Compound  Space group  System  Functional  Remark  Result  lab value
Ge2STe  Cm  +1% biaxial strain in the (001) plane  r2SCAN  doubtful  a-axis length 7.781 angstrom  -
trigonal MgCdTe$_2$  P3m1  (0001) biaxial strain, ε = +1.5%  PBEsol  -  a-axis length 4.644 angstrom; unit-cell edge length c 7.369 angstrom; density 4.728 g cm⁻³; ⟨d$_{NN}$⟩ 2.808 angstrom; shortest center-to-vertex distance in the Mg coordination polyhedron 2.802 angstrom; distance from magnesium to the furthest atom in its first coordination sphere 2.807 angstrom  -
orthorhombic Sc$_3$AlN$_4$  Pmmm  (100) biaxial strain, ε = -0.75%  r2SCAN  -  a-axis length 3.117 angstrom; unit cell dimension b 4.418 angstrom; unit-cell edge length c 6.166 angstrom; density 4.261 g cm⁻³; ⟨d$_{NN}$⟩ 2.160 angstrom; shortest center-to-vertex distance in the N coordination polyhedron 2.121 angstrom  -
ScAlO3  R3c  -  PBE  -  a-axis length 5.111 angstrom; unit-cell edge length c 13.32 angstrom; density 3.963 g cm⁻³; ⟨d$_{NN}$⟩ 1.928 angstrom; shortest center-to-vertex distance in the Al coordination polyhedron 1.891 angstrom; distance from aluminum to the furthest atom in its first coordination sphere 1.995 angstrom  ScAlO3 (perovskite, Pnma): density = 4.28 g/cm³
monoclinic Ga$_3$AlO$_6$  Cm  [010] axis strained uniaxially by -3.6%  PBE  -  a-axis length 12.62 angstrom; unit cell dimension b 2.946 angstrom; unit-cell edge length c 5.820 angstrom; density 5.234 g cm⁻³; ⟨d$_{NN}$⟩ 1.844 angstrom; shortest center-to-vertex distance in the Al coordination polyhedron 1.779 angstrom  -
tetragonal palladium(II) selenide  P4$_2$/m  (001) biaxial strain, ε = +1.5%  PBE  -  a-axis length 6.940 angstrom; unit-cell edge length c 6.906 angstrom; density 7.404 g cm⁻³; ⟨d$_{NN}$⟩ 2.477 angstrom; shortest center-to-vertex distance in the Pd coordination polyhedron 2.467 angstrom; distance from palladium to the furthest atom in its first coordination sphere 2.512 angstrom  unstrained PdSe (P42/m): density = 7.8 g/cm³; unstrained PdSe (tetragonal, P42/m): a = 6.72, c = 6.9 Å
Ag2In2Sn  Cm  -  PBEsol  -  a-axis length 9.728 angstrom; unit cell dimension b 4.305 angstrom; unit-cell edge length c 6.762 angstrom; density 8.745 g cm⁻³; ⟨d$_{NN}$⟩ 2.968 angstrom; conventional unit-cell parameter β 130.8 °  -
SrVSb2  I4/mmm  -0.5% biaxial strain in the (110) plane  PBEsol  -  a-axis length 4.186 angstrom; unit-cell edge length c 23.58 angstrom; density 6.143 g cm⁻³; ⟨d$_{NN}$⟩ 2.914 angstrom; shortest center-to-vertex distance in the Sb coordination polyhedron 2.713 angstrom; distance from antimony to the furthest atom in its first coordination sphere 2.973 angstrom  -
Ta3VO10  Pm  -  PBEsol  -  a-axis length 3.879 angstrom; unit cell dimension b 3.790 angstrom; unit-cell edge length c 12.71 angstrom; density 6.695 g cm⁻³; ⟨d$_{NN}$⟩ 1.858 angstrom; conventional unit-cell parameter β 90.22 °  -
Sm2Mn3Ir9  Cmcm  -  PBE  -  a-axis length 13.17 angstrom; unit cell dimension b 7.725 angstrom; unit-cell edge length c 8.950 angstrom  -
cubic SrRuO3  Pm-3m  -  PBE  not the ground state  a-axis length 3.967 angstrom; density 6.296 g cm⁻³; ⟨d$_{NN}$⟩ 2.148 angstrom  SrRuO3 (orthorhombic perovskite, Pnma): density = 6518 kg/m³
hexagonal CoCu  P6$_3$/mmc  (0001) biaxial strain, ε = +1%  PBEsol  -  a-axis length 2.488 angstrom; unit-cell edge length c 8.287 angstrom; density 9.160 g cm⁻³; ⟨d$_{NN}$⟩ 2.488 angstrom; shortest center-to-vertex distance in the Cu coordination polyhedron 2.488 angstrom; distance from copper to the furthest atom in its first coordination sphere 2.521 angstrom  -